First-principles data

r²SCAN+U run on BaCuFeO3 [I4/mmm] finished: formation energy = -1.87 eV/atom
r²SCAN+rVV10 run on Ni2SiTe4 [P-3m1, trigonal] finished: volume = 21.9 Å³/atom
DFT (r2SCAN) run on SnInV6 [Pmma, orthorhombic] finished: net magnetic moment = 0.00 μB/atom
DFT (r2SCAN) run on AuRu3Sc [P21/c, monoclinic] finished: density = 11.55 g/cm³, energy above competing phases = 60 meV/atom, cohesive energy = 5.60 eV/atom, states at Fermi level = 0.65 per eV per atom
DFT (r2SCAN) run on Os2TaZr [Pm-3m, cubic] finished: net magnetic moment = 0.00 μB/atom
DFT (r2SCAN) run on Fe5Ni2Cu2O12 [C2/m, monoclinic] finished: net magnetic moment = 1.43 μB/atom
DFT (r2SCAN) run on NbRh2NaO6 [P63/m, hexagonal] finished: formation energy = -1.77 eV/atom
DFT (r2SCAN) run on NiScO2 [C2/m] finished: formation energy = -2.52 eV/atom